Calculated properties

At the rev-vdW-DF2 level, Hf in place of one Si atom 0.5 Å below the Si/Ti-terminated C54-TiSi2(131) surface (axes a < b < c, Hf relaxes off the site) (remark: this method missed its lab check on pure metals) shows a substitution energy (Hf taken from solid Hf, Si returned to solid Si) of 0.05 eV and a segregation energy (from the like site 4.6 Å deep, negative if this site is favored) of -1.15 eV. At the RPBE on rescaled rev-vdW-DF2 geometries level, substitutional In at the Ti site 0.8 Å below the Si/Ti-terminated TiSi(210) surface (a > c > b, In off-site after relaxation) (remark: the same calculation in rev-vdW-DF2 missed its lab check on pure metals) shows a substitution energy (In taken from gaseous InH3 minus 3/2 H2, Ti returned to solid Ti) of 0.45 eV and a segregation energy (from the like site 5.1 Å deep, negative if this site is favored) of -1.87 eV. At the rev-vdW-DF2 level, Rh in place of one N atom 2.1 Å below the TiN(100) surface (remark: this method missed its lab check on pure metals) shows a substitution energy (Rh taken from solid Rh, N returned to gaseous NH3 minus 3/2 H2) of 5.97 eV and a segregation energy (from the like site 4.3 Å deep, negative if this site is favored) of -0.30 eV.